DFT results

LiMgBO3 (P-1) (on the lattice of LiCdBO3) was studied in r2SCAN, where its theoretical band-gap energy equals 4.78 eV.
Within r2SCAN, tetragonal LaFe2Ge2 (I4/mmm) (-0.8% uniaxial strain along [100]) is found to have a V/N of 17.1 A^3/atom.